DFT results

According to DFT (PBEsol), the band of the bend of SiH bonded to three Si (2 modes per cell) at the reacting site after the step SiH2* → SiH* + H* (bridging neighbouring atoms of two dimers in one row (Si and Ge)) on otherwise bare Si(001)-2×1 (2.4 nm² cell) (remark: the product may have lower forms) has a harmonic wavenumber (intensity-weighted mean) of 578 cm-1.

According to DFT (PBEsol), the band of the rock of CH3 bonded to Si (mixed with the antisymmetric Si-C stretch of CH3 bonded to Si; the 2nd highest in wavenumber of 3 such; 6 modes per cell) on a-SiO$_{2}$ with OSi(CH3)3 and OH surface densities of 2.1 and 2.1 nm⁻² (1.5 nm² cell) (remark: such values missed their lab check in r2SCAN+rVV10; one small patch, and a learned potential made the glass) has a harmonic wavenumber (intensity-weighted mean) of 744 cm-1.